According to scalar-relativistic ωB97M-V, the Kr–Au pair (neutral atoms, isolated) (lowest potential curve found, separated-atom asymptote set to zero) (remark: not checked against measurements) has a potential energy of interaction with the atoms 1.4 Å apart of 41.88 eV, a potential energy of interaction with the atoms 1.5 Å apart of 27.54 eV, a potential energy of interaction with the atoms 1.6 Å apart of 18.10 eV, a potential energy of interaction with the atoms 1.8 Å apart of 7.774 eV, a potential energy of interaction with the atoms 2 Å apart of 3.336 eV and a potential energy of interaction with the atoms 2.2 Å apart of 1.450 eV.
According to scalar-relativistic MP2, the B–Sr pair (neutral atoms, isolated) (lowest potential curve found, separated-atom asymptote set to zero) (remark: not checked against measurements) has a potential energy of interaction with the atoms 1.5 Å apart of 6.572 eV, a potential energy of interaction with the atoms 1.6 Å apart of 4.744 eV, a potential energy of interaction with the atoms 1.8 Å apart of 2.465 eV, a potential energy of interaction with the atoms 2 Å apart of 0.706 eV and a potential energy of interaction with the atoms 2.2 Å apart of -0.149 eV.
At the scalar-relativistic ωB97M-V level, the Fe–Sr pair (neutral atoms, isolated) (lowest potential curve found, separated-atom asymptote set to zero) (remark: not checked against measurements) shows a potential energy of interaction with the atoms 2 Å apart of 2.163 eV, a potential energy of interaction with the atoms 2.2 Å apart of 1.183 eV and a potential energy of interaction with the atoms 2.4 Å apart of 0.512 eV.
At the scalar-relativistic Hartree-Fock level, the Cr–Sn pair (neutral atoms, isolated) (lowest potential curve found, separated-atom asymptote set to zero) (remark: not checked against measurements) shows a potential energy of interaction with the atoms 1.3 Å apart of 50.70 eV, a potential energy of interaction with the atoms 1.4 Å apart of 33.82 eV, a potential energy of interaction with the atoms 1.5 Å apart of 22.80 eV, a potential energy of interaction with the atoms 1.6 Å apart of 15.50 eV, a potential energy of interaction with the atoms 1.8 Å apart of 7.223 eV and a potential energy of interaction with the atoms 2 Å apart of 3.219 eV.
At the scalar-relativistic ωB97M-V level, the Zr–Tl pair (neutral atoms, isolated) (lowest potential curve found, separated-atom asymptote set to zero) (remark: not checked against measurements) shows a potential energy of interaction with the atoms 0.8 Å apart of 725.0 eV, a potential energy of interaction with the atoms 0.9 Å apart of 443.8 eV and a potential energy of interaction with the atoms 1 Å apart of 279.4 eV.
According to scalar-relativistic LDA, the Ti–Ag pair (neutral atoms, isolated) (lowest potential curve found, separated-atom asymptote set to zero) (remark: not checked against measurements) has a potential energy of interaction with the atoms 0.6 Å apart of 984.9 eV, a potential energy of interaction with the atoms 0.7 Å apart of 552.0 eV, a potential energy of interaction with the atoms 0.8 Å apart of 320.8 eV, a potential energy of interaction with the atoms 0.9 Å apart of 194.6 eV, a potential energy of interaction with the atoms 1 Å apart of 121.7 eV and a potential energy of interaction with the atoms 1.1 Å apart of 77.21 eV.
According to scalar-relativistic LDA, the Mn–Rb pair (neutral atoms, isolated) (lowest potential curve found, separated-atom asymptote set to zero) (remark: not checked against measurements) has a potential energy of interaction with the atoms 1.2 Å apart of 46.67 eV, a potential energy of interaction with the atoms 1.3 Å apart of 30.12 eV, a potential energy of interaction with the atoms 1.4 Å apart of 19.40 eV, a potential energy of interaction with the atoms 1.5 Å apart of 12.51 eV, a potential energy of interaction with the atoms 1.6 Å apart of 8.134 eV and a potential energy of interaction with the atoms 1.8 Å apart of 3.775 eV.
At the scalar-relativistic PBE0 level, an isolated pair of neutral S and La atoms (lowest electronic state found, relative to the separate atoms) (remark: not checked against measurements) shows a potential energy of interaction with the atoms 2 Å apart of -4.175 eV and a potential energy of interaction with the atoms 2.2 Å apart of -5.789 eV.
At the scalar-relativistic Hartree-Fock level, the Mg–Tl pair (neutral atoms, isolated) (lowest potential curve found, separated-atom asymptote set to zero) (remark: not checked against measurements; lacks spin-orbit coupling, which matters here) shows a potential energy of interaction with the atoms 2.6 Å apart of 0.386 eV and a potential energy of interaction with the atoms 2.8 Å apart of 0.139 eV.
At the scalar-relativistic LDA level, an isolated pair of neutral S and Cd atoms (lowest electronic state found, relative to the separate atoms) (remark: not checked against measurements) shows a potential energy of interaction with the atoms 0.6 Å apart of 812.1 eV, a potential energy of interaction with the atoms 0.7 Å apart of 493.1 eV, a potential energy of interaction with the atoms 0.8 Å apart of 292.9 eV, a potential energy of interaction with the atoms 0.9 Å apart of 176.1 eV, a potential energy of interaction with the atoms 1 Å apart of 108.7 eV and a potential energy of interaction with the atoms 1.1 Å apart of 68.76 eV.
At the scalar-relativistic Hartree-Fock level, the Al–Si pair (neutral atoms, isolated) (lowest potential curve found, separated-atom asymptote set to zero) (remark: not checked against measurements) shows a potential energy of interaction with the atoms 0.125 Å apart of 9392.1 eV, a potential energy of interaction with the atoms 0.15 Å apart of 6924.9 eV, a potential energy of interaction with the atoms 0.2 Å apart of 4077.6 eV, a potential energy of interaction with the atoms 0.25 Å apart of 2566.2 eV, a potential energy of interaction with the atoms 0.3 Å apart of 1709.8 eV and a potential energy of interaction with the atoms 0.35 Å apart of 1201.1 eV.
At the scalar-relativistic ωB97M-V level, the I–Re pair (neutral atoms, isolated) (lowest potential curve found, separated-atom asymptote set to zero) (remark: not checked against measurements) shows a potential energy of interaction with the atoms 0.9 Å apart of 496.4 eV, a potential energy of interaction with the atoms 1 Å apart of 317.7 eV and a potential energy of interaction with the atoms 1.1 Å apart of 206.5 eV.